Computed values

* isolated Mn atom on unsupported graphene with a divacancy whose rim has 4 C sites occupied by O, where it lands: r²SCAN+rVV10 QTAIM charge of Mn 1.29 e, Hirshfeld spin population of Mn, N↑ − N↓ 4.42 Bohr magnetons, total spin moment M_tot 5 Bohr magnetons, shortest Mn-O distance 1.97 Å, shortest Mn-C distance 2.03 Å
* one Mn atom on free-standing pristine monolayer 1T-TiS2, where it lands: r²SCAN+rVV10 QTAIM charge of Mn 1.17 e, shortest Mn-S distance 2.26 Å, shortest Mn-Ti distance 3.14 Å